Computed values

When the aqueous cleavage of the Si-O bond of Si(OH)2-O in the ring Si(OH)2O(SiH2O) (a cluster model of strained SiO2) by F⁻ (3 further explicit waters, etchant at 1 mol/L, associative path) is calculated with ωB97M-V/SMD//B3LYP-D4 (remark: this method missed its lab check), the E_elec(RC) rel. to isolated reactants is -61.4 kJ/mol, the electronic energy ΔE of the first TS (formation of the silicon-fluorine bond) with the isolated reactants as zero is -49.5 kJ/mol, the ΔEel(separated reactants → intermediate adduct) is -109.9 kJ/mol, the electronic energy of TS2 (Si-O bond cleavage) relative to the separated reactants is -103.8 kJ/mol and the E_elec(PC) rel. to isolated reactants is -145.5 kJ/mol. We ran ωB97M-V/SMD//B3LYP-D4 on the reaction of the OH⁻ anion with SiH(GeH3)(SiH3)–GeH3 (model compound for SiGe) that cleaves the Si–Ge linkage in water (3 further explicit waters, etchant at 1 mol/L, direct path with no adduct) (remark: this method missed its lab check) and found that its E_elec(RC) rel. to isolated reactants is -21.8 kJ/mol, its electronic energy of the first transition state relative to the separated reactants (Si-O forms, Si-Ge breaks and H transfer) is 3.8 kJ/mol, its electronic energy of the reaction intermediate (bond broken, new group bound to the centre) relative to the isolated reactants is -39.1 kJ/mol, its electronic energy of TS2 (H transfer) relative to the separated reactants is -15.7 kJ/mol and its E_elec(PC) rel. to isolated reactants is -100.7 kJ/mol.